DFT results

Task: estimate the r2SCAN meta-GGA result for C2RhSeTi4 (P-6m2, No. 187).
Answer: permittivity at 633 nm (ε1) 5.7 and permittivity at 633 nm (ε2) 17

Q: What does r2SCAN meta-GGA give for Nb4Pd (C2/m)?
A: The permittivity at 633 nm (ε1) is -13 and the permittivity at 633 nm (ε2) is 31.

Task: estimate the r2SCAN meta-GGA result for AlLa2Ru2 (Immm, No. 71).
Answer: permittivity at 633 nm (ε1) 5.5 and permittivity at 633 nm (ε2) 21

Q: What does r2SCAN meta-GGA give for Ti2NbC (C2/m)?
A: The permittivity at 633 nm (ε1) is 2.2 and the permittivity at 633 nm (ε2) is 20.